formula  symmetry  case  method  remark  result
orthorhombic NH4CsAg2Cd2I8  P222, #16  -  r²SCAN+rVV10  -  ΔEf -0.7 eV per atom
rhombohedral RhSiSe3  R-3, #148  H_i  r²SCAN+rVV10, against HSE06's band edges  -  EC − ED 0.76 eV; acceptor transition level relative to the valence band maximum 0.94 eV; energy separation between the deepest defect level and the nearest band edge 0.75 eV; E_f(H_i⁺) at the VBM referenced to H2(g) 0.70 eV
Co2TeO6  R-3  -  r²SCAN+U+rVV10  -  shear modulus μ 57 GPa; Young's modulus (Y) 139 GPa
orthorhombic BeTa4Si3As4(0 0 1) surface  Amm2, #38  -  r²SCAN  -  surface energy σ 0.9 J/m^2
monoclinic AlGa2InO6  C2/c, #15  -  DD-r²SCANH with spin-orbit coupling  -  DD-r²SCANH direct–fundamental gap difference Eg,dir − Eg 0.04 eV
tetragonal ZnHg2MgSe4  I-42m, #121  -  r²SCAN+rVV10  -  ΔEf -0.7 eV per atom
cubic Mg4Se3S  P-43m, #215  -  r²SCAN+rVV10  -  density 3.03 g/cm3; energy relative to the most stable decomposition products 37 meV/atom; E_coh per atom 3.80 eV per atom
sulvanite-type TaCu3Se4  P-43m, #215  -  r²SCAN  -  density 6.28 g/cm3; energy relative to the most stable decomposition products -91 meV/atom; E_coh per atom 4.31 eV per atom
cubic GaCo16Nb16Ge15  I-43m, #217  -  r²SCAN  -  computed electronic band gap 0.0 eV
tetragonal RuTh3BaS3(0 0 1) surface  P4/mmm, #123  -  r²SCAN+rVV10  -  surface energy σ 0.5 J/m^2
NbIn32Sn16Te15  P-4  (210) surface  r²SCAN+rVV10  perhaps lowered by a distortion  surface energy σ 0.5 J/m^2
triclinic K15Ga7Al8O28NH2F3(0 0 1) surface  P1, #1  -  r²SCAN  perhaps lowered by a distortion  surface energy σ 0.7 J/m^2
monoclinic HfScYCaO6  Pc, #7  -  HSE06  -  ΔEf -3.6 eV per atom
monoclinic TaRuO5  Cc, #9  V_O^×, O-rich  r²SCAN  -  defect formation enthalpy ΔHf 2.5 eV
NaIn7V7O28(ClO4)  P1  -  r²SCANh  -  density 4.41 g/cm3
orthorhombic Mo2P(0 1 3) surface  Pnma, #62  -  r²SCAN  -  surface energy σ 1.8 J/m^2
tetragonal Co8Si(3 0 1) surface  I4/mmm, #139  -  r²SCAN  -  surface energy σ 2.1 J/m^2
SbSeCl  P3m1  -  DD-r²SCANH with spin-orbit coupling  -  computed electronic band gap 1.5 eV
NiAg4Sn4  P-6m2  (11-20) surface, no spin  r²SCAN  -  WF 4.3 eV
NaTiS4  C2/c  -  r²SCAN  -  density 2.26 g/cm3; energy relative to the most stable decomposition products 117 meV/atom; E_coh per atom 3.94 eV per atom
orthorhombic NiZrScSi4Te2  Cmmm, #65  -  r²SCAN  -  density 5.39 g/cm3; E_coh per atom 4.88 eV per atom; density of states at the Fermi energy 0.254 per eV per atom
hexagonal Ni2Fe3Mn3Ti4  P-6m2, #187  -  r²SCAN  -  bulk modulus 121 GPa
orthorhombic PtK3O4(0 1 1) surface  Pnnm, #58  -  r²SCAN  perhaps lowered by a distortion  surface energy σ 0.2 J/m^2
hexagonal BeZnMgTe3  P61, #169  -  HSE06  -  computed minimum direct band gap 2.97 eV; computed band-gap energy (incl. SOC) 2.66 eV